DyAgSe2 [No. 19], (001)-oriented surface, Se termination above DyAg, Se and Se
functional: r²SCAN
perpendicular relaxation of the outermost selenium atoms away from the slab's central plane: 0.16 Å

Zr4N3 [C2/m], (100) surface, ending in half a plane of N over 2 Zr
functional: r²SCAN
workfunction: 4.8 eV

MgCuP [Pnma], interstitial Mg
functional: HSE
remark: further charges may be stable
ε(2+/+) − E_v: 0.46 eV
E_c − ε(2+/+): 0.04 eV
ε(+/0) − E_v: 0.49 eV
E_c − ε(+/0): 0.00 eV

Al4SiO8 [No. 12], neutral Si vacancy, Si-rich
functional: r²SCAN
formation energy E_f: 14.5 eV

rock-salt MgSe [Fm-3m], interstitial Li, in the growth that favours it most
functional: r2SCAN with HSE06 band edges
energy of formation for net charge +1 with the electron chemical potential at the VBM: -0.92 eV
energy of formation for net charge 0 with the electron chemical potential at the VBM: 1.72 eV

Ag2CdSnSe4 [I-42m], (001) surface, ending in half a plane of Ag over 2 Se
functional: r2SCAN+rVV10
surface formation energy: 0.3 J/m^2

LiSi2N3 [No. 36], Fe incorporated on the Li sublattice
functional: r2SCAN with HSE06 band edges
unpaired-spin count for q = +2: 5
unpaired-spin count for q = +1: 4
unpaired-spin count for q = 0: 3
unpaired-spin count for q = -1: 2
unpaired-spin count for q = -2: 1
unpaired-spin count for q = -3: 0.00

In3AlP4 [No. 215], Al vacancy
functional: HSE
ε(3+/+) − E_v: 0.51 eV
E_c − ε(3+/+): 1.50 eV
ε(+/3-) − E_v: 1.28 eV
E_c − ε(+/3-): 0.72 eV